compound & system & functional & remark & spin-spin contribution to the zero-field splitting D [MHz] & magnitude of the spin-spin contribution to the fine-structure parameter E [MHz] \\
\hline
4H-SiC & Mg-Mg pair ($\mathrm{Mg_{Si}}$–$\mathrm{Mg_{Si}}$), 4H phase, net charge 0, total spin 2, silicon h site and silicon k site, approximate point group C1 & r2SCAN on HSE06 geometries & such values missed their lab check; a state with opposed spins is lower; the ground state is unsure; not corrected for spin contamination; values under 150 MHz may be the supercell's & 498 & 21 \\